Computed values

Q: What does SevenNet-l3i5 (machine-learned potential) give for In3AlGa3SbAs6 in Cm?
A: The enthalpy of formation is -0.28 eV per atom.

Q: What does rVV10 give for ZrSe3 in P21/m (-2% uniaxial strain along [010])?
A: The lowest zone-center optical phonon frequency (negative if imaginary) is 43.05 cm^-1.

Task: estimate the PBEsol on HSE06 bands with spin–orbit coupling result for ReAlGe in P4/nmm.
Answer: isotropically averaged electron mobility μ$_e$ at 300 K 198.2 cm²/(V s), electron mobility in the ab plane at 300 K 171.3 cm²/(V s) and electron mobility along the c axis at 300 K 252.0 cm²/(V s)

Q: What does r²SCAN+D3(BJ) give for Li2ClI in I-42d?
A: The calculated VBM–CBM gap is 5.09 eV.

Q: What does vdW-DF-cx give for RbKMg$_2$Sb$_2$ in P4mm, #99?
A: The conduction-band effective mass is 0.14 mₑ.

Task: estimate the SCAN+rVV10 result for molybdenum triboride (MoB$_3$) in R$\bar{3}$m, #166 (+0.8% biaxial strain in the (0001) plane).
Answer: cell volume per atom 9.2 A^3/atom

Q: What does DFT-HSE06 give for Zr$_4$AuZn$_3$ in P4/mmm, #123 (remark: doubtful: it includes the strain energy of another functional's geometry)?
A: The enthalpy of formation is -0.32 eV per atom.

Task: estimate the DFT-PBEsol result for MoCu6Zn in P4/mmm (remark: without LO-TO splitting).
Answer: ω$_{max}$(Γ) 251 cm^-1